Calculated properties

Q: What does SevenNet-0+D3(BJ) (machine-learned potential) give for Ga4Sb3Bi (P-4m2) (remark: without LO-TO splitting)?
A: The highest zone-center phonon is 194 cm-1.

Task: estimate the PBEsol result for BiGaS3 (R3c) (remark: without LO-TO splitting).
Answer: highest zone-center phonon 315 cm-1